DFT results

Task: estimate the PBEsol result for TiPt5P (No. 123) (+3% biaxial strain in the (001) plane).
Answer: DOS within ~0.2 eV of E_F 0.682 states/eV per atom, elastic strain energy 25.76 meV atom⁻¹ and average of the two in-plane principal stresses (tension taken as positive) 8.687 GPa

Q: What does PBEsol give for TiFeGe (No. 194)?
A: The DOS within ~0.2 eV of E_F is 0.879 states/eV per atom.

Q: What does rev-vdW-DF2 give for TiMo (No. 227)?
A: The DOS within ~0.2 eV of E_F is 1.575 states/eV per atom, the polycrystalline shear modulus in the Voigt-Reuss-Hill approximation is 47.31 GPa, the Hill-averaged Young's modulus is 130.7 GPa, the C11 is 265.1 GPa, the C12 is 142.2 GPa and the C44 is 39.68 GPa.

Task: estimate the LDA result for PdSe (No. 194).
Answer: DOS within ~0.2 eV of E_F 0.475 states/eV per atom and mean magnitude of the group velocity on the Fermi surface 4.765 10⁵ m/s

Q: What does AM05 give for Mn2FeRh2CoAl2 (No. 115)?
A: The DOS within ~0.2 eV of E_F is 0.754 states/eV per atom, the spin polarisation in the vicinity of the Fermi level is 93.82 % and the maximum site-projected spin moment is 2.930 Bohr magnetons.

Q: What does MVS give for Mo3Ge (No. 221)?
A: The DOS within ~0.2 eV of E_F is 0.826 states/eV per atom and the mean magnitude of the group velocity on the Fermi surface is 4.314 10⁵ m/s.

Task: estimate the BEEF-vdW result for MgCo6GaC2 (No. 225).
Answer: DOS within ~0.2 eV of E_F 0.644 states/eV per atom, spin polarisation in the vicinity of the Fermi level -42.40 % and maximum site-projected spin moment 0.214 Bohr magnetons

Task: estimate the HSE06 result for Au6CdBi (No. 25).
Answer: DOS within ~0.2 eV of E_F 0.213 states/eV per atom